Calculations on YCr(BO3)2 in R-3 with DFT-r2SCAN yield a density of 4.22 g/cm³, an energy above competing phases of 14 meV/atom and a cohesive energy of 6.64 eV/atom.
Calculations on Ni2AlO4 in Fd-3m with DFT-r2SCAN yield a formation energy of -1.86 eV/atom.
With DFT-r2SCAN, we obtain for the (20-1) surface of Ge3As2P in C2/m an ionization potential of 5.38 eV.
Calculations on the (10-10) surface of KPt3Ga2 in P6/mmm with DFT-r2SCAN yield a surface energy of 1.14 J/m2.
With DFT-r2SCAN, we obtain for Ti3CrCo2 in P-3m1 a volume of 13.4 Å³/atom.
Calculations on the tetragonal CsPb2Cl5 (101) surface with r2SCAN+rVV10 yield a surface energy of 0.28 J/m2.
Calculations on NaCl-type scandium monohydride with DFT-r2SCAN yield a largest atomic moment of 0.08 μB, a magnetisation of 0.11 T and a size of the spin polarisation at Fermi level of 17 %.
With DFT-r2SCAN, we obtain for V(Zn)[0] in RbZn4P3 in P4/mmm (Zn-rich growth conditions) a formation energy of 1.37 eV.
With DFT-r2SCAN, we obtain for the LaNi4Sb3O12 (1-10) surface in P1 a surface energy of 0.99 J/m2.
Calculations on Y3Mg3N in Fd-3m with DFT-r2SCAN yield a shear modulus of 42 GPa and a Young's modulus of 103 GPa.
Calculations on the Nb2Co3Ga (20-23) surface in P63/mmc with DFT-r2SCAN yield a surface energy of 2.58 J/m2.
Calculations on rubidium lead bromide in Pnma with r2SCAN+rVV10 yield a density of 5.11 g/cm³, an energy above competing phases of 2 meV/atom and a cohesive energy of 3.13 eV/atom.
With DFT-HSE06, we obtain for Zn2GaO2N in Cmc21 a calculated least direct gap of 2.42 eV.
Calculations on CuHg2BSe4 in I-4 with DFT-HSE06 yield a volume of 22.5 Å³/atom.
Calculations on beryllium oxide in Pm-3n with r2SCAN+rVV10 yield an electrons' distance to the next band at their edge of 2.41 eV, a holes' least distance to the next band, among the states near their edge of 0.00 eV, a hole mass in the lightest direction of 1.08 mₑ, a hole mass in the heaviest direction of 1.08 mₑ, a distance from the holes' edge to the other spin's of 0.00 eV and a holes' distance to the next band at their edge of 0.00 eV.
Calculations on a (101) slab of Ca16Ge15O46(CO2) in P-1 with DFT-r2SCAN yield a surface energy of 0.97 J/m2.
With DFT-HSE06, we obtain for Cd2ZnSe2S in Imm2 a calculated least direct gap of 1.76 eV and a calculated band gap with spin-orbit coupling of 1.69 eV.
Calculations on the ZnAlSbTe (11-20) surface in R3m with DFT-r2SCAN (remark: on (11−20), nearest to Al and Sb) yield an energy of H2's fragments side by side in r2SCAN of 0.27 eV.
With r2SCAN+rVV10, we obtain for Pt3Se4 in R-3m a shear modulus of 36 GPa and a Young's modulus of 91 GPa.
With B3LYP, we obtain for Cd11Pd(CN2)12 in C2/m a calculated band gap of 2.28 eV.
Calculations on Fe2Co4GaSi in R-3m with DFT-r2SCAN yield a volume of 11.2 Å³/atom.
With r2SCAN+rVV10, we obtain for Y3HgTe2 in Immm a volume of 28.6 Å³/atom.
Calculations on Sn3SbSe6 in P21/m with r2SCAN+rVV10 yield a formation energy of -0.38 eV/atom.
With DFT-HSE06, we obtain for magnesium zirconate in P21/c a calculated band gap of 5.86 eV.